First-principles data

With DFT-LDA, we obtain for the Mn_Fe defect in ScBi2FeO6 (R3, no. 146) (1 in 4) (remark: not the ground state; doubtful: it includes the strain energy of another functional's geometry) a ΔE_sub of -1.01 eV. With DFT (PBE), we obtain for a slab model of the (100) surface of Pt2Pd3 (about 8 Å thick ({211} on the underlying cubic axes)) a calculated E_gap of 0.00 eV. Calculations on the Cl_C defect (site 2 of 2) in Hf4C3N (R-3m, no. 166) (1 in 12) with DFT (PBEsol) yield an electronic density of states near the Fermi level (within about 0.4 eV) of 0.229 states/eV per atom. Calculations on Cd3ZnTe2Se2 (Cmm2, no. 35) with DFT (PBE) yield a ΔEf of -0.52 eV per atom. With optB86b-vdW, we obtain for Ru2CoPt4Ge2Si2 (P3m1) (remark: doubtful: it includes the strain energy of another functional's geometry) an energy relative to the composition-weighted average of Ru2Co5Ge2Si2 and Ru2Pt5Ge2Si2 in their P3m1 forms of 33.63 meV atom⁻¹. Calculations on the O_N defect (site 3 of 3) in HfNb5N6 (P-6m2, no. 187) (16.7% O) with r2SCAN meta-GGA yield a lattice constant a of 2.982 Å, a cell length c of 16.92 Å, an average distance from the dopant site to its 6 nearest neighbors of 2.288 Å and a relative change in volume per atom of 0.699 %. With DFT (PBE), we obtain for the w-BN (11-20) surface (P63mc, no. 186) (3.8 Å film) a surface energy σ of 2.45 J m⁻². With r²SCAN+rVV10, we obtain for a 2D slab of As2S3 (P21/c, no. 14) (2 layers) a conduction band minimum below the vacuum level of 3.98 eV. Calculations on SnGeSeTe (R3m, no. 160) with optB88-vdW (remark: doubtful: it includes the strain energy of another functional's geometry) yield a ΔEf of -0.29 eV per atom. With DFT-LDA, we obtain for the (010) surface of Bi4S3Te3 (Cm) (6.3 Å film) (remark: doubtful: the cell's symmetry or starting geometry may have kept it from a lower structure) an ionization energy of 4.94 eV. With r2SCAN meta-GGA, we obtain for the half-Heusler MgNiBi (110) surface (11.1 Å film) (remark: doubtful: it includes the strain energy of another functional's geometry) a surface energy σ of 0.90 J m⁻². Calculations on the (001) surface of pyrite-type NiAs2 (Pa-3) (11.6 Å film) with r2SCAN meta-GGA (remark: doubtful: it includes the strain energy of another functional's geometry) yield a surface energy σ of 0.76 J m⁻². Calculations on the V_Pb^0 defect in matlockite (PbFCl) (P4/nmm, no. 129) (24-atom cell, from the pure elements) with DFT (PBE) (remark: doubtful) yield a ΔEf of 5.33 eV. Calculations on the Si2CN4 (100) surface (Aea2, no. 41) (13.8 Å film) with PET-OMat-S+D3(BJ) (machine-learned potential) yield a surface energy σ of 1.40 J m⁻². With DFT (PBE), we obtain for a neutral Sn vacancy (12-fold site) in La3Co4Sn13 (Pm-3n) (40-atom cell) an electronic density of states near the Fermi level (within about 0.4 eV) of 0.397 states/eV per atom. Calculations on the Pb4SnSe3Te2 (11-20) surface (R3m, no. 160) (8.9 Å film) with DFT (PBE) yield a mean nearest-neighbour distance of 2.922 Å, a slab thickness between the outermost nuclei of 7.305 Å and a min. internuclear distance of 2.766 Å. Calculations on the FeCoPd (100) surface (I4mm, no. 107) (5.6 Å film) with DFT (PBE) yield a workfunction of 4.56 eV. Calculations on the V_Si^0 defect in ordered Sn0.5Si0.5C (P3m1, no. 156) (36-atom cell, from the pure elements) with PET-OMat-S (machine-learned potential) yield a ΔEf of 6.65 eV. Calculations on Pt6NiPdSi8 (Pm) with r2SCAN meta-GGA yield an electronic density of states near the Fermi level (within about 0.4 eV) of 0.250 states/eV per atom. With DFT (PBEsol), we obtain for natisite-type Li2TiSiO5 a highest Γ-point phonon frequency of the simulation cell of 987.0 cm⁻¹. Calculations on a vanadium-on-Ta substitution in TaWS3Te (P3m1, no. 156) (1 in 4) with r²SCAN+D3(BJ) yield a ΔE_sub of 0.66 eV. Calculations on W2MoSi6 (Fmmm, no. 69) with DFT (PBE) yield a lattice constant a of 4.562 Å, a unit cell dimension b of 7.869 Å, a cell length c of 13.68 Å, a density of 8.548 g/cc, a mean nearest-neighbour distance of 2.607 Å and a min. internuclear distance of 2.598 Å. Calculations on the Bi_Sn defect in ordered Sn0.25Si0.75C (R3m, no. 160) (1 in 4) with PW91 yield a calculated max. energy gap near EF of 0.527 eV and a calculated energy gap between occupied and unoccupied states of 0.000 eV. Calculations on SnGeBi4Te8 (Cm, no. 8) with r²SCAN+D3(BJ) yield an average interlayer distance d of 14.22 Å. Calculations on the v_Ga^0 defect (next to 8 Ga, 2 Nb and 2 V) in NbVGa6 (C2/m, no. 12) (24-atom cell, from the pure elements) with DFT (PBEsol) yield a ΔEf of 1.32 eV. With r²SCAN+rVV10, we obtain for HfPt3S3Se5 (Pm, no. 6) a calculated E_gap of 0.49 eV. Calculations on Ga2Al2GeO8 (C2/m, no. 12) with DFT (PBEsol) yield a lattice constant a of 11.94 Å, a unit cell dimension b of 2.955 Å, a cell length c of 9.302 Å, a density of 4.867 g/cc, a mean nearest-neighbour distance of 1.848 Å and a conventional-cell β of 125.0 °. With DFT-LDA, we obtain for the V_Si^0 defect in TiSiC2 (P3m1, no. 156) (36-atom cell, from the pure elements) (remark: doubtful: it includes the strain energy of another functional's geometry) a ΔEf of 5.51 eV. With r²SCAN+SOC, we obtain for the ThBi2 (100) surface (P4/nmm, no. 129) (11.3 Å film) an electronic density of states near the Fermi level (within about 0.2 eV) of 0.540 states/eV per atom. With DFT (PBEsol), we obtain for the Mo_Nb defect in MgTaNbO6 (P-421m, no. 113) (1 in 4) a total magnetic moment per cell of 1 μB. Calculations on AlZn3 (P63/mmc, no. 194) with SevenNet-0 (machine-learned potential) yield an incompressibility of 58 GPa. With DFT (PBE), we obtain for a 2D slab of ordered AlTe0.5Se0.5 a calculated E_gap of 1.60 eV.